First-principles data

DFT-r2SCAN predicts that an H atom (neighbours In at 1.75 Å (which has 4 O), Zn at 1.89 Å (4 O); nearest O at 2.25 and 2.69 Å) at an O vacancy holding two H (charge +2; as one H on metal and a hydroxyl; the missing O was bonded to 3 In and 1 Zn; nearest metals Zn at 1.7 Å, In at 2.0 Å, In at 2.6 Å, In at 3.0 Å and In at 3.6 Å) in non-crystalline In-Zn oxide of metal composition In:Zn = 1:3 (remark: such values missed their lab check, which had only other elements; a learned potential made the glass) has a C_Q (e²qQ/h) of ²H of 0.068 MHz and an electric-field-gradient (EFG) asymmetry η of 0.12.